First-principles data

an α-In2Se3-type monolayer of Al2Se2Te (Se-Al-Te-Al-Se from the bottom), lowest form kept from a search in a 1×1 cell, on the polar form's lattice, space group C2 | r2SCAN+rVV10 (remark: not checked against measurements; the gap closes away from the polar form, so it's sensitive to the k-mesh; only roughly relaxed, and may have returned to the polar or another known form) | energy measured from that of the polar configuration: 19.00 meV per 5-atom cell
α-In$_2$Se$_3$-prototype monolayer GaInSe$_2$Te (top to bottom Se-In-Te-Ga-Se), the polar form is the one with its fourfold metal below, lowest form kept from a search in a 3×1 cell, on the polar form's lattice, space group P1 | r2SCAN+rVV10 (remark: not checked against measurements; rough, as the gap is nearly or fully closed; the gap closes away from the polar form, so it's sensitive to the k-mesh; only roughly relaxed, and may have returned to the polar or another known form) | energy measured from that of the polar configuration: -48.00 meV per 5-atom cell
an α-In2Se3-type monolayer of AlGaSSe2 (Se-Al-S-Ga-Se from the bottom), the polar form is the one with its fourfold metal below, in a form with sixfold metals and the middle anion off-centre, on the polar form's lattice | DFT-PBEsol (remark: not checked against measurements) | energy measured from that of the polar configuration: 11.58 meV per 5-atom cell
an α-In2Se3-type monolayer of AlInS3 (S-Al-S-In-S from the bottom), the polar form is the one with its fourfold metal below, in a form with sixfold metals and the middle anion centred (AbCaB), on the polar form's lattice | DFT (LDA) (remark: not checked against measurements) | energy measured from that of the polar configuration: 148.32 meV per 5-atom cell